{"compound": "alpha-quartz O2Si", "system": "substitutional rhenium on the silicon site, most stable configuration of each charge state", "method": "HSE06", "remark": "not checked against measurements", "transition level above valence band (+2/+1) [eV]": 1.55, "pressure coefficient of the transition level's height above the valence band (+2/+1) [meV/GPa]": 36, "pressure coefficient of the transition level's depth below the conduction band (+2/+1) [meV/GPa]": 69}
{"compound": "amorphous InGaZnO4 of low density (5.24 g/cm³)", "system": "Zn atom (bonded to 4 O; 3.08 Å from the defect) at an O vacancy holding one H (charge +1; as H on metal; the missing O was bonded to 2 Ga and 1 Zn; nearest metals Ga at 1.8 Å, Ga at 1.9 Å, Zn at 2.6 Å, Zn at 3.0 Å and Zn at 3.2 Å)", "method": "HSE06 on r²SCAN geometries", "remark": "such values missed their lab check; a learned potential made the glass", "quadrupole coupling C_Q of ⁶⁷Zn [MHz]": 28.1}